Relaxed structures from a DFT study of these cases:
- an O vacancy with added F near the interface of Al2SiO5 on GaN(0001)
- an O vacancy near the interface of Al2SiO5 on GaN(0001)

They can include metastable forms and reference structures, such as a clean host or a free molecule. Learned potentials proposed many of the starting structures, and made any amorphous part.

A periodic cell (Al30FGa75H4N75O75Si15, charge +1), relaxed in HSE06:
275
Lattice="11.4785 0 0 -0.4415 11.47 0 0.5053 -0.5656 23.5528" pbc="T T T"
N 3.58 0.921 0.027
N 7.222 8.595 0.041
N 0.991 10.133 0.041
N 0.455 1.656 0.056
N 2.672 3.958 0.079
N 8.053 5.548 0.088
N 10.27 7.84 0.067
N 9.37 10.862 0.081
Ga 8.45 0.72 0.514
Ga 5.376 1.49 0.504
Ga 3.627 7.534 0.538
Ga 10.67 2.997 0.642
Ga 7.558 3.725 0.558
Ga 4.485 4.504 0.571
Ga 1.392 5.279 0.624
Ga 9.853 5.99 0.62
Ga 6.672 6.818 0.622
Ga 5.839 9.834 0.561
Ga 2.815 10.553 0.596
Ga 2.229 2.182 0.69
Ga 0.575 8.338 0.663
Ga 8.915 9.08 0.734
Ga -0.344 11.375 0.722
N 8.462 0.682 2.485
N 5.387 1.442 2.476
N 7.586 3.733 2.516
N 4.497 4.497 2.534
N 3.602 7.553 2.51
N 5.834 9.875 2.519
N 2.751 10.611 2.548
N 2.282 2.187 2.608
N 10.679 2.977 2.583
N 1.413 5.293 2.565
N 9.814 6.034 2.566
N 6.7 6.804 2.568
N 0.553 8.327 2.582
N 8.934 9.092 2.639
N -0.355 11.372 2.632
Ga 6.705 0.182 3.172
Ga 3.635 0.921 3.197
Ga 0.518 1.697 3.25
Ga 8.901 2.463 3.178
Ga 5.82 3.225 3.163
Ga 2.739 3.993 3.19
Ga 11.13 4.761 3.216
Ga 8.03 5.52 3.18
Ga 4.931 6.28 3.175
Ga 1.872 7.055 3.232
Ga 10.263 7.81 3.234
Ga 7.141 8.587 3.206
Ga 4.071 9.335 3.178
Ga 0.997 10.112 3.239
Ga 9.341 10.892 3.231
N 6.712 0.177 5.128
N 3.624 0.926 5.15
N 8.916 2.46 5.128
N 5.824 3.228 5.116
N 2.735 3.986 5.143
N 8.039 5.522 5.132
N 4.936 6.286 5.125
N 4.064 9.344 5.134
N 0.53 1.691 5.189
N 11.136 4.755 5.154
N 1.863 7.058 5.169
N 10.262 7.825 5.173
N 7.148 8.588 5.151
N 0.982 10.116 5.179
N 9.358 10.886 5.17
Ga 11.567 -0.094 5.83
Ga 8.475 0.686 5.794
Ga 5.385 1.452 5.776
Ga 2.304 2.205 5.808
Ga 10.68 2.973 5.787
Ga 7.589 3.733 5.763
Ga 4.501 4.505 5.771
Ga 1.425 5.267 5.793
Ga 9.809 6.032 5.775
Ga 6.699 6.795 5.766
Ga 3.635 7.564 5.797
Ga 0.55 8.337 5.826
Ga 8.917 9.094 5.794
Ga 5.821 9.862 5.788
Ga 2.749 10.614 5.818
N 8.49 0.685 7.74
N 5.377 1.46 7.721
N 10.69 2.974 7.733
N 7.594 3.73 7.714
N 4.496 4.508 7.72
N 1.43 5.271 7.737
N 9.825 6.035 7.714
N 6.697 6.793 7.713
N 3.639 7.561 7.738
N 8.924 9.09 7.744
N 5.818 9.865 7.738
N 11.562 -0.098 7.79
N 2.3 2.202 7.773
N 0.563 8.354 7.774
N 2.743 10.612 7.779
Ga 6.709 0.193 8.341
Ga 8.045 5.53 8.304
Ga 3.636 0.921 8.404
Ga 0.518 1.695 8.39
Ga 8.93 2.472 8.371
Ga 5.817 3.245 8.36
Ga 2.746 4.001 8.39
Ga 11.146 4.756 8.354
Ga 4.938 6.277 8.397
Ga 1.883 7.054 8.387
Ga 10.269 7.82 8.36
Ga 7.148 8.576 8.356
Ga 4.063 9.325 8.427
Ga 9.343 10.864 8.42
Ga 0.985 10.135 8.467
N 8.071 5.543 10.228
N 6.706 0.224 10.265
N 8.946 2.49 10.331
N 5.812 3.264 10.307
N 11.163 4.752 10.303
N 1.891 7.051 10.319
N 10.306 7.809 10.296
N 7.138 8.564 10.294
N 3.637 0.916 10.372
N 0.501 1.692 10.353
N 2.735 4.002 10.359
N 4.936 6.255 10.354
N 4.063 9.296 10.381
N 9.306 10.856 10.399
N 0.975 10.17 10.48
Ga 9.827 6.036 10.848
Ga 5.401 1.466 10.933
Ga 2.285 2.201 10.883
Ga 7.596 3.792 10.852
Ga 6.716 6.773 10.882
Ga 0.58 8.322 10.94
Ga 5.841 9.88 10.89
Ga 11.483 -0.063 11.038
Ga 8.435 0.713 10.952
Ga 10.698 3.005 10.974
Ga 4.494 4.504 11.038
Ga 1.425 5.298 10.955
Ga 8.905 9.014 10.992
Ga 3.634 7.516 11.106
Ga 2.811 10.595 11.108
H 9.015 8.643 12.478
O 6.012 10.326 12.604
O 2.241 2.078 12.747
O 7.578 3.827 12.703
O 9.792 5.669 12.693
O 6.848 6.399 12.668
O 8.343 1.082 12.823
O 5.458 1.822 12.796
O 0.975 8.2 12.75
O 11.09 0.38 12.894
O 11.112 3.162 12.881
O 4.154 4.161 12.917
O 1.175 5.461 12.858
O 3.567 7.065 12.886
O 3.288 10.499 12.884
Al 7.115 2.261 13.41
Al 0.618 1.78 13.513
Al 11.133 4.836 13.491
Al 8.199 5.424 13.503
Al 3.869 2.246 13.594
Al 2.152 6.653 13.779
Al 9.51 0.19 13.866
O 8.156 10.095 14.003
Si 6.47 10.074 14.085
Si 0.568 8.826 14.18
Al 6.36 7.044 14.262
Si 4.279 4.772 14.443
Si 2.871 10.823 14.386
O 10.51 8.869 14.476
O 1.347 10.206 14.469
O 8.132 7.028 14.606
O 5.966 8.649 14.625
O 3.473 0.921 14.681
O 5.554 5.614 14.838
Al 8.845 8.625 14.825
O 8.787 4.486 14.882
O 7.136 2.416 15.084
O 4.115 3.255 15.132
O 2.943 5.495 15.106
O 1.18 7.547 15.072
O 6.501 -0.286 15.153
O 0.796 1.727 15.184
O 11.198 5.279 15.27
O 9.728 0.77 15.443
O 3.569 10.298 15.842
Si 9.779 4.787 16.043
Al 0.119 6.785 16.414
O 8.623 9.204 16.406
Al 1.115 0.91 16.604
Si 6.719 2.446 16.58
Al 5.193 11.068 16.631
Al 3.74 2.359 16.707
O 5.371 1.502 16.845
O 10.098 3.433 16.926
O 0.801 10.651 16.918
Al 9.51 1.313 17.004
O 1.682 3.541 17.018
Al 2.729 5.003 16.95
O 9.7 6.144 16.967
O 6.599 3.884 17.248
O 2.742 1.022 17.321
O 1.471 6.204 17.426
O 11.193 8.191 17.371
Al 2.677 10.666 17.391
O 7.82 1.627 17.539
O 3.992 3.869 17.725
O 3.91 6.634 17.738
Al 11.667 3.273 17.787
O 6.703 6.768 17.822
Si 8.158 9.686 17.813
O 6.544 10.107 17.752
O 11.295 1.41 17.903
Si 0.416 9.457 17.964
O 9.387 -0.293 18.203
Al 8.443 6.746 18.228
O 2.043 9.074 18.195
O 4.237 10.801 18.206
Al 2.421 7.341 18.438
Al 5.532 4.07 18.603
Si 5.31 6.904 18.585
O 8.461 8.449 18.823
Al 10.753 0.142 19.249
Al 5.47 10.084 19.217
O 11.25 10.192 19.215
O 11.311 4.085 19.302
O 8.834 5.332 19.289
Al 7.529 1.717 19.381
O 4.971 8.311 19.368
O 9.135 2.552 19.517
O 5.339 5.568 19.616
O 6.195 2.809 19.651
Si 9.717 4.096 19.713
O 7.12 0.054 19.933
O 2.128 6.976 20.064
O 10.674 0.893 20.902
O 5.344 10.082 21.091
O 1.75 -0.384 21.305
O 1.407 2.542 21.302
O 10.056 3.83 21.346
O 2.281 4.717 21.288
O 9.378 7.304 21.304
O 7.626 1.896 21.361
O 4.602 2.688 21.409
O 6.32 7.482 21.366
O 2.936 9.023 21.37
O 8.02 9.849 21.352
Al 9.403 2.124 21.54
Si 6.244 2.919 21.52
Al 0.411 4.151 21.527
O 6.782 4.443 21.496
Al 5.746 5.821 21.501
O 0.316 6.053 21.479
Si 2.08 6.316 21.505
F 4.046 6.663 21.474
Al 4.63 8.501 21.506
O 0.258 8.624 21.454
Si 6.764 10.835 21.483
Al 7.909 8.14 21.707
Al 0.819 0.967 21.761
Al 3.026 3.209 21.793
Si 1.535 9.589 21.827
Si 10.844 7.35 21.887
H 4.036 0.352 22.561
H 8.525 4.976 22.623
H 9.868 10.229 22.616
N 7.174 -0.345 23.263
N 2.295 6.529 23.318
N 9.449 1.924 23.432
N 6.3 2.688 23.413
N 11.673 4.167 23.485
N 5.439 5.706 23.467
N 4.622 8.725 23.47
